DFT results

hydrolytic cleavage of the silicon–oxygen bond of the SiO2 model compound Si(OH)2F-OSi(OH)3 by H2O in an aqueous medium, associative mechanism, in pure water, 6 extra water molecules treated explicitly
functional: ωB97M-V/C-PCM//B3LYP-D4
remark: this method missed its lab check
Gibbs energy of the product complex relative to the separated reactants (25 °C): 16.4 kJ/mol

monoclinic hafnium(IV) oxide (P2_1/c, no. 14), Sn–Nb complex (Sn_Hf–Nb_Hf), charge 0, spin 1/2, about C1 symmetry, nucleus: Hf with 7 O at 2.05 to 2.25 Å, 3.4 Å from the atom with the most spin
functional: DD-PBE0 on HSE06 geometries
net spin on the atom (in its Voronoi cell): 0.007 electrons